DFT results

crystal & case & method & remark & ²⁷Al isotropic hyperfine coupling constant [MHz] & ²⁷Al dipolar hyperfine coupling b (A∥ = a_iso + 2b) [MHz] \\
\hline
w-AlN & Zr_Al–Zr_Al center, charge +1, spin 1/2, about Cs symmetry, nucleus: Al with 4 N at 1.88 to 1.89 Å, 5.33 Å from the atom with the most spin & HSE & the isotropic part lacks core polarization & 11.5 & 0.60 \\